Simulation summary

Crystal; Symmetry; Case; Method; Remark; Enthalpy of formation [eV atom⁻¹]; experiment
GaIn2Sc2N5; R3m; -; optB88-vdW; doubtful: it includes the strain energy of another functional's geometry; -0.79; -
h-BN-type magnesium oxide; -; starting from the P63/mmc structure; SevenNet-l3i5 (machine-learned potential); -; -2.66; MgO (Fm-3m): formation enthalpy = -602 kJ/mol (298 K)